{"formula": "Ga,Nb-codoped polar orthorhombic ZrO2 (Pca2₁) with 6.25% Ga and 6.25% Nb on the cation sites", "case": "at zero stress, one Zr28Ga2Nb2O64 SQS realization, spatially uniform switching, roles of polar and spacer layers exchanged", "xc": "PBEsol", "remark": "not checked against measurements; another path to the same state is lower", "transition-state energy for polarization switching, relative to the initial polar state [meV per formula unit]": 72.6}